Simulation summary

At the harmonic transition-state theory on r2SCAN+rVV10//rev-vdW-DF2 level, CH$_3$CH$_2$OH* dissociation to CH$_2$CH$_2$OH* + H* on Br/Mo(110) with 5.3 Br atoms/nm² (in-plane cell area 1.12 nm²) (remark: the same calculation in rev-vdW-DF2 missed its lab check on clean surfaces' barriers; the layer rearranges into a higher form than its reference, and a lower one may exist) shows a log10(k$_1$/s⁻¹), forward step, T = 200 °C of 2.1, a log10(k$_1$/s⁻¹), forward step, T = 300 °C of 3.7, a log10(k$_1$/s⁻¹), forward step, T = 400 °C of 4.8 and a log10 of the reverse rate constant in s⁻¹ at 300 °C, per site at unit coverages of 3.2.
At the harmonic transition-state theory on rev-vdW-DF2 level, the reaction CHCHC(C(C)(CH))CHCHC* → CHCHCCHCHC* + CHCC* on Ru(10-11) (remark: this method missed its lab check on barriers) shows a log10(k$_1$/s⁻¹), forward step, T = 200 °C of 3.4, a log10(k$_1$/s⁻¹), forward step, T = 300 °C of 5.2, a log10(k$_1$/s⁻¹), forward step, T = 400 °C of 6.5 and a log10 of the reverse rate constant in s⁻¹ at 300 °C, per site at unit coverages of -1.5.